h-boron nitride, Be-for-B substitution neighboring a Be-for-B substitution, at the measured lattice, charge -1, spin 1/2, about C2 symmetry, nucleus: B with 3 N at 1.41 to 1.47 Å, 3.86 Å from the atom with the most spin, mean of 2 alike by r2SCAN on HSE06 geometries -> quadrupole coupling eQVzz/h of ¹¹B 3.71 MHz, net spin on the atom (in its Voronoi cell) 0.004 electrons